## UFeSn (#189)
PBEsol+SOC results
remark: doubtful
electronic density of states near the Fermi level (within about 0.2 eV): 2.486 states/eV per atom
maximum local spin moment: 0.005 μ_B

## Ti3VCrN5 (#160), biaxially strained by +1% in the (0001) plane
DFT (r2SCAN) results
electronic density of states near the Fermi level (within about 0.2 eV): 0.470 states/eV per atom
spin polarization near the Fermi level: 19.51 %
maximum local spin moment: 2.422 μ_B